We ran r2SCAN on an O atom (bonded to 3 In; 2.82 Å from the defect) at interstitial H (charge -1; as H on metal; nearest metals In at 1.8 Å, In at 2.0 Å, In at 3.1 Å, In at 3.4 Å and In at 3.4 Å) in amorphous In₂O₃ (a-In₂O₃) (remark: not checked against measurements; a learned potential made the glass; usually not the lowest form at this charge; includes a lasting rearrangement of the glass; without the cell's charged background, about 0.2 eV higher per unit of positive charge; with the core hole its sign may differ) and found that its initial-state chemical shift of the O 1s binding energy from its mean in the defect-free film is -0.27 eV and its O 1s binding energy shift without final-state effects, relative to the same atom in the absence of the defect is -0.01 eV.
When an O atom (bonded to 2 In and 1 Ga; 3.00 Å from the defect) at an O vacancy (charge 0; the missing O was bonded to 3 In and 1 Ga; nearest metals In at 1.8 Å, Ga at 1.9 Å, In at 2.6 Å, In at 3.4 Å and In at 3.6 Å) in amorphous In-Ga-Zn oxide (In:Ga:Zn = 2:1:1) is calculated with r2SCAN (remark: not checked against measurements; a learned potential made the glass; with the core hole its sign may differ), the initial-state chemical shift of the O 1s binding energy from its mean in the defect-free film is 0.46 eV and the O 1s binding energy shift without final-state effects, relative to the same atom in the absence of the defect is 0.45 eV.
When an O atom (bonded to 4 In; 2.78 Å from the defect) at an O vacancy (charge +2; the missing O was bonded to 2 In and 1 Ga; nearest metals In at 2.4 Å, In at 2.5 Å, Ga at 3.0 Å, In at 3.2 Å and Ga at 3.4 Å) in amorphous In-Ga mixed oxide with a molar In-to-Ga ratio of 3:1 is calculated with r2SCAN (remark: not checked against measurements; a learned potential made the glass; without the cell's charged background, about 0.2 eV higher per unit of positive charge; with the core hole its sign may differ), the initial-state chemical shift of the O 1s binding energy from its mean in the defect-free film is 0.39 eV and the O 1s binding energy shift without final-state effects, relative to the same atom in the absence of the defect is 0.26 eV.
We ran r2SCAN on an O atom (bonded to 1 Ga and 3 Zn; 3.32 Å from the defect) at interstitial H (charge +1; as a hydroxyl; nearest metals Zn at 2.4 Å, In at 2.7 Å, Zn at 2.9 Å, Ga at 3.0 Å and Zn at 3.0 Å) in amorphous InGaZnO4 (cooled at 3 K/ps) (remark: not checked against measurements; a learned potential made the glass; includes a lasting rearrangement of the glass; without the cell's charged background, about 0.2 eV higher per unit of positive charge; with the core hole its sign may differ) and found that its initial-state chemical shift of the O 1s binding energy from its mean in the defect-free film is 0.23 eV and its O 1s binding energy shift without final-state effects, relative to the same atom in the absence of the defect is -0.03 eV.
When an O atom (bonded to 1 In and 2 Ga; 2.41 Å from the defect) at an O vacancy holding one H (charge +1; as H on metal; the missing O was bonded to 1 In, 1 Ga and 1 Zn; nearest metals Zn at 1.7 Å, Ga at 2.0 Å, In at 2.6 Å, Ga at 3.1 Å and Ga at 3.2 Å) in amorphous In-Ga-Zn oxide (In:Ga:Zn = 1:3:2) is calculated with r2SCAN (remark: not checked against measurements; a learned potential made the glass; without the cell's charged background, about 0.2 eV higher per unit of positive charge; with the core hole its sign may differ), the initial-state chemical shift of the O 1s binding energy from its mean in the defect-free film is 0.77 eV and the O 1s binding energy shift without final-state effects, relative to the same atom in the absence of the defect is 0.50 eV.
We ran r2SCAN on an O atom (bonded to 2 In and 1 Ga; 3.09 Å from the defect) at an O vacancy (charge +2; the missing O was bonded to 2 In and 1 Ga; nearest metals In at 2.2 Å, In at 2.4 Å, Ga at 2.8 Å, Ga at 3.1 Å and Ga at 3.4 Å) in amorphous In-Ga mixed oxide with a molar In-to-Ga ratio of 1:1 (remark: not checked against measurements; a learned potential made the glass; includes a lasting rearrangement of the glass; without the cell's charged background, about 0.2 eV higher per unit of positive charge; with the core hole its sign may differ) and found that its initial-state chemical shift of the O 1s binding energy from its mean in the defect-free film is 0.10 eV and its O 1s binding energy shift without final-state effects, relative to the same atom in the absence of the defect is 0.40 eV.
We ran r2SCAN on an O atom (bonded to 2 In and 2 Zn; 3.46 Å from the defect) at interstitial H (charge +1; as a hydroxyl; nearest metals Zn at 2.5 Å, Zn at 2.5 Å, In at 2.8 Å, In at 2.9 Å and In at 3.1 Å) in amorphous In-Zn oxide (In:Zn = 1:1) (remark: not checked against measurements; a learned potential made the glass; without the cell's charged background, about 0.2 eV higher per unit of positive charge; with the core hole its sign may differ) and found that its initial-state chemical shift of the O 1s binding energy from its mean in the defect-free film is 0.67 eV and its O 1s binding energy shift without final-state effects, relative to the same atom in the absence of the defect is 0.28 eV.
When an O atom (bonded to 1 In, 1 Ga and 1 Zn; 3.58 Å from the defect) at interstitial H (charge -1; as a hydroxyl; nearest metals Ga at 2.3 Å, In at 2.5 Å, Ga at 2.6 Å, In at 2.8 Å and Ga at 2.9 Å) in amorphous In-Ga-Zn oxide (In:Ga:Zn = 1:2:1) is calculated with r2SCAN (remark: not checked against measurements; a learned potential made the glass; it may ionize in a larger cell; metals trap two of the electrons, and in HSE06 such forms are almost never as stable as charge +1; includes a lasting rearrangement of the glass; without the cell's charged background, about 0.2 eV higher per unit of positive charge; with the core hole its sign may differ), the initial-state chemical shift of the O 1s binding energy from its mean in the defect-free film is -0.23 eV and the O 1s binding energy shift without final-state effects, relative to the same atom in the absence of the defect is 0.16 eV.